a-SiO2 with a surface OH coverage of 4.1 per nm², reaction O-H* + Ru(PhEt)(Et-chd) → O-Ru(PhEt)(Et-chd·H)* (Ru(PhEt)(Et-chd) = (1-ethyl-1,4-cyclohexadiene)(ethylbenzene)ruthenium) at a full inhibitor layer of acetic acid (bound by AcOH + OH* → C2H3O2* + H2O; 3.4 per nm²), less one molecule per cell,, A = 1.45 nm² per cell / r2SCAN+rVV10 (remark: not checked against measurements; a spectator ligand has slipped on or left its metal; an unconfirmed saddle; crowded by its periodic images; one patch of a glass that a learned potential made; the slab has a lower form) / Ea from the adsorbed state: 1.72 eV
Cl-covered Si(001)-2×1, with one Ge atom just under the site, reaction GeH4(g) + Cl* → H* + GeH3Cl(g) (exchange with a surface group; the two bonds swap partners) at a surface Si atom, 2.36 nm² cell / r2SCAN+rVV10 (remark: not checked against measurements) / activation barrier from the adsorbed state: 1.64 eV / TS energy vs. separated reactants: 1.53 eV / reverse barrier from the adsorbed products: 1.26 eV / max(Ej − Ei) over all states i and later states j of the reaction path, including the desorbed state: 1.64 eV
a-Al2O3 with a surface OH coverage of 7.2 per nm², reaction Si(nBu)(OH)3 → C4H11O3Si* + H* (by O-H scission; Si(nBu)(OH)3 = butyltrihydroxysilane), A = 1.11 nm² per cell / HSE06-D3(BJ)//r2SCAN+rVV10 (remark: r2SCAN+rVV10 missed its lab check on barriers; crowded by its periodic images; one patch of a glass that a learned potential made; the slab has a lower form) / Ea from the adsorbed state: 0.57 eV / apparent activation energy relative to the separated reactants: -1.48 eV
clean TiSi2(001) with the C54 structure, reaction HfCl4 → HfCl3* + Cl*, A = 1.57 nm² per cell / rev-vdW-DF2//r2SCAN+rVV10 (remark: r2SCAN+rVV10 missed its lab check on barriers; an unconfirmed saddle; other bonds change too; the saddle may be that of another motion; the slab has a lower form) / Ea from the adsorbed state: 0.07 eV / apparent activation energy relative to the separated reactants: -3.22 eV